* NaCuAl2S4 [Pc]: DFT-r2SCAN average volume per atom 20.6 Å^3/atom
* HgZn2S3 [Cmc21]: HSE06+D3 calculated energy gap 2.30 eV